First-principles data

adsorbed Ru cluster of size n = 2 on an isolated MoS2 monolayer with a 1/16 fraction of S vacancies in its top S plane (minimum-energy configuration found, non-reacted with the surface) was studied in DFT (PBEsol) (remark: the same calculation in r2SCAN+rVV10 missed its lab check; each separated part has a vacancy of its own; a cluster changed between flat and heaped in this method; the heaped form may be barely stable, or a saddle), where its energy gain per atom on clustering of isolated adatoms (positive if clustering is favourable) equals -0.06 eV and its ΔE for detaching one adatom to infinite separation on the surface equals -0.12 eV. Au_2 on Si(111):CH3, one CH3 per outermost Si atom (minimum-energy configuration found, non-reacted with the surface) was studied in HSE06+D3(BJ)//r²SCAN+rVV10 (remark: the same calculation in r2SCAN+rVV10 missed its lab check; may include a change of the surface itself), where its energy gain per atom on clustering of isolated adatoms (positive if clustering is favourable) equals 1.14 eV, its ΔE for detaching one adatom to infinite separation on the surface equals 2.28 eV and its cluster binding energy per atom with respect to atoms in vacuum (> 0 if bound) equals 1.45 eV. Within DFT (PBEsol), a 3-atom tantalum nucleus on the clean monoclinic HfO2(-111) surface (minimum-energy configuration found, non-reacted with the surface) (remark: the same calculation in r2SCAN+rVV10 missed its lab check; rests on an intact structure that is metastable against reacting with the surface) is found to have an energy gain per atom on clustering of isolated adatoms (positive if clustering is favourable) of 2.22 eV and a ΔE for detaching one adatom to infinite separation on the surface of 3.96 eV. Within rev-vdW-DF2, a 4-atom Al cluster on monolayer WS2 (lowest form found, unreacted with the surface) (remark: the same calculation in r2SCAN+rVV10 missed its lab check) is found to have an energy gain per atom on clustering of isolated adatoms (positive if clustering is favourable) of 0.79 eV, an E/atom above the bulk metal of 1.37 eV, a cluster binding energy per atom with respect to atoms in vacuum (> 0 if bound) of 1.97 eV and a dissociation energy into adsorbed 2-atom and 2-atom clusters of 2.14 eV. Ru_2 supported on β-Si3N4 (10-10) with 4.5 NH2 per nm² and 4.5 NH per nm² (minimum-energy configuration found, non-reacted with the surface) was studied in DFT (PBEsol) (remark: the same calculation in r2SCAN+rVV10 missed its lab check; may include a change of the surface itself; a lower flat form between the capping groups may have been missed; rests on an intact structure that is metastable against reacting with the surface), where its energy gain per atom on clustering of isolated adatoms (positive if clustering is favourable) equals 0.44 eV and its ΔE for detaching one adatom to infinite separation on the surface equals 0.89 eV. 2-atom Au cluster supported on α-cristobalite SiO2(101) with a single-silanol density of 4.9 nm⁻² (minimum-energy configuration found, non-reacted with the surface) was studied in HSE06+D3(BJ)//r²SCAN+rVV10 (remark: the same calculation in r2SCAN+rVV10 missed its lab check), where its energy gain per atom on clustering of isolated adatoms (positive if clustering is favourable) equals 1.34 eV, its ΔE for detaching one adatom to infinite separation on the surface equals 2.68 eV and its cluster binding energy per atom with respect to atoms in vacuum (> 0 if bound) equals 1.68 eV. Within rev-vdW-DF2, Mo_4 cluster on 1L-MoSe2 (minimum-energy configuration found, non-reacted with the surface) (remark: the same calculation in r2SCAN+rVV10 missed its lab check; rests on an intact structure that is metastable against reacting with the surface) is found to have an energy gain per atom on clustering of isolated adatoms (positive if clustering is favourable) of 2.54 eV, a ΔE for detaching one adatom to infinite separation on the surface of 3.83 eV, an E/atom above the bulk metal of 3.08 eV, a cluster binding energy per atom with respect to atoms in vacuum (> 0 if bound) of 3.68 eV and a dissociation energy into adsorbed 2-atom and 2-atom clusters of 3.22 eV. Within DFT (PBEsol), 4-atom indium cluster on the (110) surface of molybdenum (minimum-energy configuration found, non-reacted with the surface) (remark: the same calculation in r2SCAN+rVV10 missed its lab check; a larger cell may hold a lower, longer shape) is found to have an energy gain per atom on clustering of isolated adatoms (positive if clustering is favourable) of 0.21 eV, a ΔE for detaching one adatom to infinite separation on the surface of 0.36 eV, a cluster binding energy per atom with respect to atoms in vacuum (> 0 if bound) of 3.56 eV and a dissociation energy into adsorbed 2-atom and 2-atom clusters of 0.36 eV. Within rev-vdW-DF2, a 2-atom Cu cluster on bare Si0.5Ge0.5(100), with buckled dimers (p(2×2)) (minimum-energy configuration found, non-reacted with the surface) (remark: the same calculation in r2SCAN+rVV10 missed its lab check) is found to have an energy gain per atom on clustering of isolated adatoms (positive if clustering is favourable) of 0.43 eV, a ΔE for detaching one adatom to infinite separation on the surface of 0.87 eV, an E/atom above the bulk metal of 0.70 eV and a cluster binding energy per atom with respect to atoms in vacuum (> 0 if bound) of 2.90 eV. 4-atom bismuth cluster on the (110) surface of tungsten (minimum-energy configuration found, non-reacted with the surface) was studied in RPBE (remark: the same calculation in r2SCAN+rVV10 missed its lab check; a larger cell may hold a lower, longer shape), where its energy gain per atom on clustering of isolated adatoms (positive if clustering is favourable) equals -0.12 eV, its ΔE for detaching one adatom to infinite separation on the surface equals -0.19 eV, its cluster binding energy per atom with respect to atoms in vacuum (> 0 if bound) equals 3.65 eV and its dissociation energy into adsorbed 2-atom and 2-atom clusters equals -0.23 eV. a 5-atom Ru cluster on bare Ti-terminated TiN(111) (minimum-energy configuration found, non-reacted with the surface) was studied in RPBE (remark: the same calculation in r2SCAN+rVV10 missed its lab check; a much lower form may have been missed; a larger cell may hold a lower, longer shape; the program warned about an electronic state; the slab's magnetism may be an artefact), where its energy gain per atom on clustering of isolated adatoms (positive if clustering is favourable) equals -0.12 eV and its ΔE for detaching one adatom to infinite separation on the surface equals -0.43 eV. a 3-atom W cluster on single-layer hexagonal BN (minimum-energy configuration found, non-reacted with the surface) was studied in r²SCAN+rVV10 (remark: this method missed its lab check), where its energy gain per atom on clustering of isolated adatoms (positive if clustering is favourable) equals 2.96 eV, its ΔE for detaching one adatom to infinite separation on the surface equals 5.02 eV, its E/atom above the bulk metal equals 5.06 eV and its cluster binding energy per atom with respect to atoms in vacuum (> 0 if bound) equals 3.29 eV. Within r²SCAN+rVV10, a 5-atom Zn cluster on monolayer WSe2 (lowest form found, unreacted with the surface) (remark: this method missed its lab check; a larger cell may hold a lower, longer shape) is found to have an energy gain per atom on clustering of isolated adatoms (positive if clustering is favourable) of 0.33 eV, a ΔE for detaching one adatom to infinite separation on the surface of 0.38 eV, an E/atom above the bulk metal of 1.18 eV, a cluster binding energy per atom with respect to atoms in vacuum (> 0 if bound) of 0.51 eV and a dissociation energy into adsorbed 3-atom and 2-atom clusters of 0.69 eV. Within RPBE, a 2-atom Ir cluster on the bare TaC(100) surface (minimum-energy configuration found, non-reacted with the surface) (remark: the same calculation in r2SCAN+rVV10 missed its lab check) is found to have an energy gain per atom on clustering of isolated adatoms (positive if clustering is favourable) of 0.42 eV, a ΔE for detaching one adatom to infinite separation on the surface of 0.84 eV, an E/atom above the bulk metal of 1.11 eV and a cluster binding energy per atom with respect to atoms in vacuum (> 0 if bound) of 5.42 eV. Ir2 adsorbed on single-layer 1T-HfS2 (lowest-energy structure found, surface reactions included) was studied in rev-vdW-DF2 (remark: the same calculation in r2SCAN+rVV10 missed its lab check; it reacts with the surface, and a lower structure may well be missing), where its energy gain per atom on clustering of isolated adatoms (positive if clustering is favourable) equals 1.07 eV, its E/atom above the bulk metal equals 1.38 eV and its cluster binding energy per atom with respect to atoms in vacuum (> 0 if bound) equals 6.33 eV. Sb4 cluster adsorbed on graphene (minimum-energy configuration found, non-reacted with the surface) was studied in r²SCAN+rVV10 (remark: this method missed its lab check), where its energy gain per atom on clustering of isolated adatoms (positive if clustering is favourable) equals 2.22 eV, its ΔE for detaching one adatom to infinite separation on the surface equals 3.71 eV, its cluster binding energy per atom with respect to atoms in vacuum (> 0 if bound) equals 2.39 eV and its dissociation energy into adsorbed 2-atom and 2-atom clusters equals 3.24 eV. Within DFT (PBEsol), a 4-atom Pd cluster on bare β-Mo2N(001) (minimum-energy configuration found, non-reacted with the surface) (remark: the same calculation in r2SCAN+rVV10 missed its lab check) is found to have an energy gain per atom on clustering of isolated adatoms (positive if clustering is favourable) of -0.06 eV, a ΔE for detaching one adatom to infinite separation on the surface of 0.32 eV, an E/atom above the bulk metal of 0.04 eV and a cluster binding energy per atom with respect to atoms in vacuum (> 0 if bound) of 4.40 eV. a 3-atom Pt cluster on the bare MgO(100) surface (minimum-energy configuration found, non-reacted with the surface) was studied in rev-vdW-DF2 (remark: the same calculation in r2SCAN+rVV10 missed its lab check), where its energy gain per atom on clustering of isolated adatoms (positive if clustering is favourable) equals 0.94 eV, its ΔE for detaching one adatom to infinite separation on the surface equals 2.00 eV and its E/atom above the bulk metal equals 2.31 eV. 6-atom nickel cluster on the (100) surface of copper (minimum-energy configuration found, non-reacted with the surface) was studied in RPBE (remark: the same calculation in r2SCAN+rVV10 missed its lab check), where its energy gain per atom on clustering of isolated adatoms (positive if clustering is favourable) equals 0.51 eV, its ΔE for detaching one adatom to infinite separation on the surface equals 0.84 eV, its E/atom above the bulk metal equals 0.67 eV, its cluster binding energy per atom with respect to atoms in vacuum (> 0 if bound) equals 3.46 eV and its dissociation energy into adsorbed 3-atom and 3-atom clusters equals 1.29 eV. 3-atom rhodium cluster on the (111) surface of platinum (minimum-energy configuration found, non-reacted with the surface) was studied in RPBE (remark: the same calculation in r2SCAN+rVV10 missed its lab check), where its energy gain per atom on clustering of isolated adatoms (positive if clustering is favourable) equals 0.41 eV, its ΔE for detaching one adatom to infinite separation on the surface equals 0.70 eV, its E/atom above the bulk metal equals 0.97 eV and its cluster binding energy per atom with respect to atoms in vacuum (> 0 if bound) equals 4.01 eV. Within r²SCAN+rVV10, a 5-atom Pt cluster on Ti(0001) (lowest form found, unreacted with the surface) (remark: this method missed its lab check; the slab's magnetism may be an artefact) is found to have an energy gain per atom on clustering of isolated adatoms (positive if clustering is favourable) of 0.21 eV, an E/atom above the bulk metal of -1.30 eV, a cluster binding energy per atom with respect to atoms in vacuum (> 0 if bound) of 7.41 eV and a dissociation energy into adsorbed 3-atom and 2-atom clusters of 0.35 eV. Within RPBE, 4-atom titanium cluster on the (111) surface of iridium (minimum-energy configuration found, non-reacted with the surface) (remark: the same calculation in r2SCAN+rVV10 missed its lab check) is found to have an energy gain per atom on clustering of isolated adatoms (positive if clustering is favourable) of -0.38 eV, a ΔE for detaching one adatom to infinite separation on the surface of -0.67 eV, an E/atom above the bulk metal of -0.90 eV, a cluster binding energy per atom with respect to atoms in vacuum (> 0 if bound) of 5.71 eV and a dissociation energy into adsorbed 2-atom and 2-atom clusters of -0.71 eV. Within RPBE, a 6-atom Bi cluster on Ta(110) (lowest form found, unreacted with the surface) (remark: the same calculation in r2SCAN+rVV10 missed its lab check; a larger cell may hold a lower, longer shape) is found to have an energy gain per atom on clustering of isolated adatoms (positive if clustering is favourable) of -0.03 eV, a ΔE for detaching one adatom to infinite separation on the surface of -0.19 eV, a cluster binding energy per atom with respect to atoms in vacuum (> 0 if bound) of 3.59 eV, a dissociation energy into adsorbed 4-atom and 2-atom clusters of -0.30 eV and a dissociation energy into adsorbed 3-atom and 3-atom clusters of -0.33 eV. a 5-atom In cluster on the bare ZrN(100) surface (minimum-energy configuration found, non-reacted with the surface) was studied in r²SCAN+rVV10 (remark: this method missed its lab check), where its energy gain per atom on clustering of isolated adatoms (positive if clustering is favourable) equals 0.27 eV, its ΔE for detaching one adatom to infinite separation on the surface equals 0.03 eV, its cluster binding energy per atom with respect to atoms in vacuum (> 0 if bound) equals 2.87 eV and its dissociation energy into adsorbed 3-atom and 2-atom clusters equals 0.10 eV. Mo_6/α-Al2O3(0001) (clean surface) (minimum-energy configuration found, non-reacted with the surface) was studied in r²SCAN+rVV10 (remark: this method missed its lab check), where its energy gain per atom on clustering of isolated adatoms (positive if clustering is favourable) equals 2.37 eV, its ΔE for detaching one adatom to infinite separation on the surface equals 3.04 eV, its E/atom above the bulk metal equals 2.33 eV, its cluster binding energy per atom with respect to atoms in vacuum (> 0 if bound) equals 3.65 eV, its dissociation energy into adsorbed 4-atom and 2-atom clusters equals 3.40 eV and its dissociation energy into adsorbed 3-atom and 3-atom clusters equals 3.49 eV. Ag5 cluster on Ag(111) (minimum-energy configuration found, non-reacted with the surface) was studied in r²SCAN+rVV10 (remark: this method missed its lab check), where its energy gain per atom on clustering of isolated adatoms (positive if clustering is favourable) equals 0.29 eV, its ΔE for detaching one adatom to infinite separation on the surface equals 0.48 eV, its E/atom above the bulk metal equals 0.48 eV, its cluster binding energy per atom with respect to atoms in vacuum (> 0 if bound) equals 2.69 eV and its dissociation energy into adsorbed 3-atom and 2-atom clusters equals 0.84 eV. Within RPBE, 2-atom rhodium cluster on the (0001) surface of ruthenium (minimum-energy configuration found, non-reacted with the surface) (remark: the same calculation in r2SCAN+rVV10 missed its lab check) is found to have an energy gain per atom on clustering of isolated adatoms (positive if clustering is favourable) of 0.11 eV, a ΔE for detaching one adatom to infinite separation on the surface of 0.23 eV, an E/atom above the bulk metal of 0.50 eV and a cluster binding energy per atom with respect to atoms in vacuum (> 0 if bound) of 4.49 eV. In_3 on tetragonal W2N (β-Mo2N type), clean (001) surface (minimum-energy configuration found, non-reacted with the surface) was studied in RPBE (remark: the same calculation in r2SCAN+rVV10 missed its lab check; the surface is metastable, as it has a lower form), where its energy gain per atom on clustering of isolated adatoms (positive if clustering is favourable) equals -0.01 eV, its ΔE for detaching one adatom to infinite separation on the surface equals 0.19 eV and its cluster binding energy per atom with respect to atoms in vacuum (> 0 if bound) equals 2.50 eV. Within DFT (PBEsol), a 2-atom Ru cluster on the bare IrO2(110) surface (minimum-energy configuration found, non-reacted with the surface) (remark: the same calculation in r2SCAN+rVV10 missed its lab check; may include a change of the surface itself; the thin slab distorts) is found to have an energy gain per atom on clustering of isolated adatoms (positive if clustering is favourable) of 0.92 eV and a ΔE for detaching one adatom to infinite separation on the surface of 1.84 eV. Within HSE06+D3(BJ)//r²SCAN+rVV10, a 6-atom Al cluster on the bare InP(110) surface (minimum-energy configuration found, non-reacted with the surface) (remark: the same calculation in r2SCAN+rVV10 missed its lab check; may include a change of the surface itself; rests on an intact structure that is metastable against reacting with the surface; the flat form isn't level) is found to have an energy gain per atom on clustering of isolated adatoms (positive if clustering is favourable) of 0.63 eV, a cluster binding energy per atom with respect to atoms in vacuum (> 0 if bound) of 3.16 eV and a dissociation energy into adsorbed 4-atom and 2-atom clusters of 1.31 eV. Within r²SCAN+rVV10, Mo2 adsorbed on single-layer 1T-PtSe2 (minimum-energy configuration found, non-reacted with the surface) (remark: this method missed its lab check; rests on an intact structure that is metastable against reacting with the surface) is found to have an energy gain per atom on clustering of isolated adatoms (positive if clustering is favourable) of 0.72 eV, a ΔE for detaching one adatom to infinite separation on the surface of 1.44 eV, an E/atom above the bulk metal of 3.64 eV and a cluster binding energy per atom with respect to atoms in vacuum (> 0 if bound) of 2.35 eV. a 2-atom Mo cluster on bare WC(0001), ending in W (lowest form found, unreacted with the surface) was studied in RPBE (remark: the same calculation in r2SCAN+rVV10 missed its lab check), where its energy gain per atom on clustering of isolated adatoms (positive if clustering is favourable) equals 0.12 eV, its ΔE for detaching one adatom to infinite separation on the surface equals 0.23 eV, its E/atom above the bulk metal equals 1.16 eV and its cluster binding energy per atom with respect to atoms in vacuum (> 0 if bound) equals 4.49 eV.